We ran PET-MAD-S 1.6 (machine-learned potential) on As1 B2 Sb1 [R3m, no. 160] (+2.4% (0001) biaxial strain) and found that its atomic volume is 16.5 A^3/atom.
We ran r2SCAN+rVV10 on Hf3 Se8 Te1 [R-3m, no. 166] and found that its electron effective mass m* is 0.47 m_0.